With r2SCAN, we obtain for the B interstitial in alpha-NbO2 (remark: this charge state isn't settled) a B–O nearest-neighbour bond length for charge +7 of 1.49 Å, a B–O nearest-neighbour bond length for charge +5 of 1.47 Å, a B–O nearest-neighbour bond length for charge +3 of 1.47 Å and a B–O nearest-neighbour bond length for charge +2 of 1.47 Å.

Calculations on S on C's site next to interstitial H in C in Fd-3m (charge -1, Cs symmetry, local vibrational mode: the highest of 3, mainly a stretch of S-H) with PBEsol at r2SCAN's lattice yield a harmonic frequency of 2973 cm⁻¹.

With r2SCAN, we obtain for the Nb–vacancy pair in face-centered cubic Ag (in the lowest form on its migration path) a local magnetic moment on the solute atom of 1.8 μB and a ΔM_tot (defective minus pristine cell) of 2.8 μB.

Calculations on the insertion ZrCl4(g) + SiHCl(g) → Zr(SiHCl2)Cl3(g) with ωB97X-D3(BJ) (remark: the bond is only partly broken in the product) yield a r(Zr···Cl) in the product (cleaved bond) of 2.66 Å, a Mayer bond order of the broken Zr-Cl bond in the product of 0.43, a d(Zr–Si) of the new bond in the product of 2.64 Å, a Mayer's bond order for the new zirconium-silicon bond in the reaction product of 0.79, a d(Si–Cl) of the new bond in the product of 2.18 Å and a Mayer's bond order for the new silicon-chlorine bond in the reaction product of 0.86.

Calculations on La on Zr's site next to Ta on Hf's site in HfZrO4 in Pc (polar orthorhombic phase, Hf and Zr in alternate (001) planes, charge +1, spin 1/2, about C1 symmetry, nucleus: O with 2 Zr at 2.03 to 2.18 Å and 1 Hf at 2.13 Å, 4.56 Å from the atom with the most spin) with HSE06 (remark: a lower, rearranged state exists) yield a principal component of A(¹⁷O) with the smallest absolute value of 0.52 MHz, an intermediate-magnitude principal value of the ¹⁷O hyperfine tensor of 0.60 MHz, a largest-magnitude principal value of the ¹⁷O hyperfine tensor of -8.59 MHz and a core spin-polarisation contribution to A_iso(¹⁷O) of 2.47 MHz.

With PBEsol on HSE06 geometries, we obtain for the complex formed by the H interstitial and Nb replacing Zr in monoclinic ZrO2 (charge +1, spin 1/2, about C1 symmetry, nucleus: Zr with 7 O at 2.05 to 2.26 Å, 3.41 Å from the atom with the most spin) (remark: not checked against measurements) a quadrupolar coupling constant of ⁹¹Zr of -25.4 MHz.

With G0W0@ωB97X-D3(BJ)//ωB97X-D3(BJ), we obtain for gaseous SiPhCl3 (name: trichloro(phenyl)silane) a binding energy of occupied level 7, counted from the highest, with levels of like energy grouped of 12.8 eV, a binding energy of occupied level 8, counted from the highest, with levels of like energy grouped of 13.1 eV, a binding energy of occupied level 9, counted from the highest, with levels of like energy grouped of 13.1 eV, a binding energy of occupied level 10, counted from the highest, with levels of like energy grouped of 14.5 eV, a binding energy of occupied level 11, counted from the highest, with levels of like energy grouped of 14.6 eV and a binding energy of occupied level 12, counted from the highest, with levels of like energy grouped of 14.9 eV.

Calculations on the reaction Al* + 3 F* + 2 pyridine(g) → Al vacancy + AlF3(py)2(g) (py = pyridine) at a top Al atom (originally bonded to 6 F) on alpha-AlF3 (01-12), 6-fold coordinated site (1.92 nm² cell) with rev-vdW-DF2//r2SCAN+rVV10 (remark: not checked against measurements) yield a ΔE_rxn per atom removed (overall reaction) of 2.21 eV.

Calculations on clean CoSi2(111) (Si-Co-Si trilayer at the surface) after uptake of 8.2 N/nm² (1.10 nm² cell) with rev-vdW-DF2//r2SCAN+rVV10 (remark: a rebuilt layer, which a real surface needn't reach) yield an E_vac − EF of 4.74 eV and a work-function difference, modified minus unmodified surface of -0.56 eV.

With r2SCAN, we obtain for the complex formed by the F interstitial and B replacing Ga in wurtzite GaN (charge 0, C1 but nearly Cs symmetry, local vibrational mode: the 6th highest of 7, in a phonon gap) (remark: its lab check passed, but had no case like this) a ¹¹B→¹⁰B isotope shift of the harmonic frequency for the defect's B atom of 3.4 cm⁻¹ and a harmonic ¹⁴N → ¹⁵N isotope shift for an N atom 1.63 Å from the defect B atom of -5.5 cm⁻¹.

With optB88-vdW//rev-vdW-DF2, we obtain for the reaction N2H4* → NH2NH* + H* on Mo(321) precovered with 1.2 C6H6 per nm² (1.67 nm² cell) (remark: the same calculation in rev-vdW-DF2 missed its lab check on clean surfaces' barriers) a forward activation barrier from the adsorbed reactant of 0.57 eV and a reverse activation energy relative to the separately adsorbed products of 1.75 eV.

Calculations on the complex formed by Si replacing Hf and Nb replacing Hf in baddeleyite-type HfO2 (charge -2, spin 1/2, about C1 symmetry, nucleus: Hf with 7 O at 2.04 to 2.23 Å, 5.21 Å from the atom with the most spin) with HSE06 (remark: may be spin-contaminated) yield a ∫(ρ↑ − ρ↓) dV over the atom's Voronoi cell of -0.009 electrons, a p-orbital spin population in the atom's PAW sphere of -0.001 electrons and a d-projected spin magnetization within the atom's PAW sphere of -0.009 electrons.

With RPBE on r2SCAN geometries, we obtain for an Zn atom occupying an W site in amorphous Ni55W45 (mean over sites) (remark: not checked against measurements; a learned potential made the glass; only 1 site gave a value; sites were chosen for an easy hop of the host's atom) a binding energy of the solute–V_W pair at neighbouring sites (positive = bound) of 0.05 eV and a migration energy for exchange with a neighbouring W vacancy of 0.07 eV.

Calculations on an In atom (bonded to 5 O and 1 H; to 6 O without the defect; 2.07 Å from the defect) at an O vacancy holding one H (charge -1; as H on metal; the missing O was bonded to 3 In and 1 Ga; nearest metals In at 1.9 Å, Ga at 2.1 Å, In at 2.1 Å, In at 2.6 Å and In at 3.3 Å) in amorphous indium gallium oxide with an atomic In:Ga ratio of 2:1 with LAK on r2SCAN geometries (remark: such values missed their lab check, which had only other elements; a learned potential made the glass; the structure isn't a minimum in HSE06; it may ionize in a larger cell; metals trap two of the electrons, and in HSE06 such forms are almost never as stable as charge +1) yield a ¹¹⁵In quadrupole coupling C_Q (eQV_zz/h) of -202 MHz.

Calculations on O_i in the interfacial region of Al2O3 on Ge(001) (0.6 Å into the Ge from interface 2, the lower (001) face of Ge against Al2O3, bonded to 2 Ge at charge 0, bonded to 1 Al + 2 Ge at charge -2, Fermi level at the VBM of Ge, against O2 molecules) with r2SCAN (remark: one site in one model; not checked against measurements) yield a formation energy for a defect charge of -2 of -1.43 eV.

Calculations on O on C's site with added H near the interface of nitrided SiO2 on the polar faces of 4H-SiC (3.3 Å into the 4H-SiC from interface 1, the Si face, (0001), of 4H-SiC against nitrided SiO2) with HSE06 (remark: one site in one model; not checked against measurements) yield an energy change on passivation with the atomic chemical potential set by H2 molecules and the Fermi level at the center of the 4H-SiC bandgap (negative if energy is released) of 0.23 eV.

With HSE06, we obtain for V_N defect in the interface region of a-Al2O3 on a-Si3N4 (5.2 Å into the amorphous Si3N4 from interface 2, at a site bonded to 3 Si) (remark: one site in one model; the defect moves or rebonds away from this site; its rebonding leaves an atom further out short of a bond) a total spin magnetisation in charge state +3 of 0.00 μB and a nearest Si–Si spacing across the vacancy for q = +3 of 2.81 Å.

Calculations on OH⁻-induced splitting of Ti(OH)3-OTi(OH)3 (TiO2 model cluster) at its Ti–O bond under aqueous conditions (2 further explicit waters, etchant at 1 mol/L, hydrolysis) with ωB97M-V/C-PCM//B3LYP-D4 (remark: this method missed its lab check; the metal has fewer neighbors than in many solids, so may react far more easily than its film; the metal may hold too few waters; ωB97M-V's barriers on metals are below measured ones; forms with a further bridge, which can be much lower, were left out) yield an effective activation Gibbs energy at 25 °C (maximum rise above the lowest preceding minimum, reactants included) of 39.9 kJ/mol and a log10 of the Eyring rate constant per bond (s⁻¹) at 25 °C and 1 M etchant of 5.8.

With HSE06, we obtain for W on Ga's site in β-Ga2O3 in C2/m (charge 0, spin 3/2, on the Ga site with 6 O at a mean 2.00 Å, about Cs symmetry, nucleus: Ga with 4 O at 1.83 to 1.86 Å, 3.36 Å from the atom with the most spin, mean of 2 alike) (remark: the isotropic part lacks core polarization) a ⁶⁹Ga A-tensor eigenvalue of least magnitude of 23.7 MHz, a gallium-69 hyperfine parameter along the principal axis of second-strongest coupling of 23.8 MHz and a largest-magnitude principal value of the ⁶⁹Ga hyperfine tensor of 26.4 MHz.

With r2SCAN, we obtain for an O atom (bonded to 3 In and 1 Zn; 3.32 Å from the defect) at an O vacancy holding two H (charge +2; as one H on metal and a hydroxyl; the missing O was bonded to 2 Ga and 1 Zn; nearest metals Ga at 1.8 Å, Zn at 1.9 Å, Ga at 2.8 Å, Ga at 3.2 Å and In at 3.5 Å) in amorphous In-Ga-Zn-O (In:Ga:Zn = 10:1:1) (remark: not checked against measurements; a learned potential made the glass; without the cell's charged background, about 0.2 eV higher per unit of positive charge; with the core hole its sign may differ) a ΔEB(O 1s, initial state) with respect to the pristine-film O average of 0.08 eV and a ΔEB(O 1s, initial state) with respect to the same site in the defect-free cell of -0.02 eV.

With HSE06, we obtain for the complex formed by Zn replacing Al and Ge replacing Al in sapphire (Al2O3) (charge -1, spin 1/2, about C3 symmetry, nucleus: Al with 6 O at 1.83 to 2.00 Å, 3.46 Å from the atom with the most spin, mean of 3 alike) (remark: this charge is never the stable one; the isotropic part lacks core polarization) an isotropic hyperfine parameter a for ²⁷Al of 7.11 MHz and a ²⁷Al anisotropic hyperfine constant b (A∥ = a + 2b) of 0.61 MHz.

Calculations on an ordered monolayer of the thiol C6H6S (R-SH → RS* + ½ H2, R = phenyl) on bare Ni(111) (3.21 molecules per nm², 1 per cell) with rev-vdW-DF2 (remark: a ring has leant over, and binds through its carbons) yield an average number of bonds formed with the substrate of 8 per molecule, a mean d(C_mol–Ni_surf) of 2.25 Å and a mean d(S_mol–Ni_surf) of 2.26 Å.

Calculations on the reaction Si2H6* → 2 SiH3* on Ni-terminated δ-Ni2Si(100) (axes b < a < c) precovered with 2.9 PF3 per nm² (1.05 nm² cell) with r2SCAN+rVV10//rev-vdW-DF2 (remark: the same calculation in rev-vdW-DF2 missed its lab check on clean surfaces' barriers; the layer rearranges into a higher form than its reference, and a lower one may exist; it may split as it lands; the barrier may be too high, as the path starts above the reactants' lowest state; the saddle has no imaginary mode on a rigid slab; the barrier may be too low, as DFT didn't follow the whole path; an earlier saddle may be higher) yield a forward activation barrier from the adsorbed reactant of 0.88 eV.

With r2SCAN on HSE06 geometries, we obtain for F on O's site next to F on O's site in Si2N2O in Cmc21 (charge -1, spin 1/2, about Cs symmetry, nucleus: F with 2 Si at 1.89 to 1.92 Å, part of the defect, 1.89 Å from the atom with the most spin) (remark: this charge is never the stable one; in a test radical the isotropic part was over 25% off the all-electron value) a ¹⁹F isotropic hfc constant of 467 MHz and an anisotropic hf coupling A_aniso of ¹⁹F (A∥ = A_iso + 2A_aniso) of 154 MHz.

Calculations on the band of the O-H stretch of OH bonded to Hf (one mode per cell) at the reacting site after the step Hf-O-H* + TiCl4 → Hf-O-TiCl3* + HCl (earlier: HfCl4 binds at O-H and loses Cl as HCl, then H2O replaces the grafted group's Cl with OH, releasing HCl (three times)) on α-cristobalite SiO2(101) with 4.9 single silanols per nm² (1.6 nm² cell) with PBEsol (remark: such values missed their lab check in r2SCAN+rVV10; the product may have lower forms) yield a harmonic vibrational frequency of 3754 cm⁻¹.

With LAK on r2SCAN geometries, we obtain for an O atom (bonded to 3 Ga; 2.72 Å from the defect) at an O vacancy holding one H (charge +1; as H on metal; the missing O was bonded to 3 Ga; nearest metals Ga at 1.8 Å, Ga at 1.9 Å, Ga at 2.2 Å, Ga at 3.6 Å and Ga at 3.8 Å) in amorphous indium gallium oxide with an atomic In:Ga ratio of 1:5 (remark: such values missed their lab check; a learned potential made the glass) a ¹⁷O C_Q of 4.36 MHz.

Calculations on gaseous InF3(NHMe2) (name: (dimethylamine)trifluoroindium) with binary-encounter-Bethe (BEB) theory on G0W0 levels//ωB97X-D3(BJ) (remark: not checked against measurements) yield an ionization rate constant Kiz for Maxwellian electrons at Te = 2 eV of 9.6e-17 m³/s, an ionization rate constant Kiz for Maxwellian electrons at Te = 3 eV of 1.2e-15 m³/s, an ionization rate constant Kiz for Maxwellian electrons at Te = 5 eV of 1.2e-14 m³/s and an ionization rate constant Kiz for Maxwellian electrons at Te = 10 eV of 7.8e-14 m³/s.

With RPBE//r2SCAN+rVV10, we obtain for the etch step (*N)2HfF2 + HCl(g) → (*N)HfClF2 + *NH (HCl breaking the Hf-N back bond; once the site has reacted with 1 HF; Hf in place of the reacting Si atom; the site also has a dative bond to *NH; the site also has a dative bond to *NH2) on β-Si3N4(0001) surface with 6.0 NH2 groups and 6.0 NH groups per nm² (1.50 nm² cell) (remark: not checked against measurements; a proton is already shared or passed in the adsorbed state) a reactant adsorption energy (negative if bound) of -0.52 eV.

Calculations on the reaction ScCp2Cl* → ScCpCl* + (Cp)* on Al/Sc-terminated Al3Sc(111) precovered with 10.3 Sc per nm² (2.03 nm² cell) with r2SCAN+rVV10//rev-vdW-DF2 (remark: the same calculation in rev-vdW-DF2 missed its lab check on clean surfaces' barriers; the program warned about an electronic state; an adsorbed state may be short-lived; it may split as it lands; may include the slab's own magnetism; DFT didn't follow the whole path) yield a forward activation barrier from the adsorbed reactant of 0.45 eV.

With r2SCAN, we obtain for Sb on Zr's site in amorphous Zr41Si11N48 (mean over sites) (remark: not checked against measurements; a learned potential made the glass; some hops don't start from their lowest state; other atoms move most in some hops; sites were chosen for an easy hop of the host's atom) a migration energy for exchange with a neighbouring Zr vacancy of 0.74 eV.

With ωB97X-D3(BJ), we obtain for gaseous Co(CO)(NO)(py) (name: carbonyl(nitrosyl)(pyridine)cobalt) a centre-to-ligand Co–C distance of 1.792 Å, a minimum center–ligand bond length r(Co–N) of 1.715 Å, a maximum centre-to-ligand Co–N distance of 2.055 Å, a smallest carbon–cobalt–nitrogen angle of 112 degrees, a maximum bond angle θ(C-Co-N) of 121 degrees and a N–Co–N valence angle of 127 degrees.

Calculations on an O atom (bonded to 3 Ga; 2.44 Å from the defect) at an O vacancy (charge +2; the missing O was bonded to 1 In and 3 Ga; nearest metals Ga at 2.2 Å, Ga at 2.3 Å, Ga at 2.3 Å, In at 2.7 Å and Ga at 3.0 Å) in amorphous In-Ga oxide (In:Ga = 1:1) with LAK on r2SCAN geometries (remark: such values missed their lab check; a learned potential made the glass) yield a ¹⁷O C_Q of 6.21 MHz.